Simulation summary

With rev-vdW-DF2, we obtain for C₂H₅ adsorbed on the Ir(111) surface precovered with 11.6 × 10^14 F atoms/cm² (cell cross-section 1.03 nm^2) a shortest C–Ir bond length between adsorbate and surface of 2.12 Å, a shortest H–Ir bond length between adsorbate and surface of 1.86 Å, a maximum C-H bond length within the adsorbate of 1.19 Å and an adsorbate C–C bond length of 1.50 Å.